First-principles data

MgCd2Hg2S5 in No. 44 | r2SCAN | hole mass (harmonic mean over directions) 0.362 m_e
SiTeS in No. 24 | r2SCAN | hole mass (harmonic mean over directions) 0.736 m_e | highest zone-centre vibration of the computed cell 503.1 cm⁻¹ | energy of mixing from SiS2 and SiTe2 in the I-42d structure 39.32 meV/atom
In2Ga2Te5S in No. 8 | PBEsol+D3(BJ) (remark: doubtful: the gap is so narrow that the bands may be inverted) | hole mass (harmonic mean over directions) 0.525 m_e
BAl3P3As in Pmm2 | r2SCAN | hole mass (harmonic mean over directions) 0.328 m_e | shear modulus (Hill average) 58.45 GPa | Young's modulus (Hill average) 146.1 GPa | Poisson's ratio (Hill average) 0.250 | Vickers hardness (empirical estimate) 8.826 GPa